First-principles data

crystal & method & migration barrier [eV] \\
\hline
O hopping along O-Si⁴⁺-O in amorphous SiO2, model A (around 123: Si-O-Si 155° and 147°) & HSE06 (VASP, on relaxed structures, arrangements: 3, test path: True) & 1.91 \\
B hop at the Si(110)-SiO2 interface (model A, entry 29, path Si1+ → Si1+ → O, Si-Si = 2.38 Å, Si-O-Si = 143 deg) & r2SCAN (VASP, relaxed, mesh: 4, test path: True) & 1.30 \\
Si⁰–Si²⁺–O pathway for silicon migration in model D of the Si(110)–SiO2 interface (case 5: r_Si–Si = 2.35 Å, θ_Si–O–Si = 123°) strained by -0.1% & HSE06 (CP2K, on a learned potential's structure, auxiliary basis: admm-tz2p) & 1.83 \\
S hopping along Si⁰-Si³⁺-O at a Si(001)/SiO2 interface, model B (entry 52: Si-Si 2.36 Å, Si-O-Si 152°) at -1.5% strain & r2SCAN (VASP, on a learned potential's structure) & 3.08 \\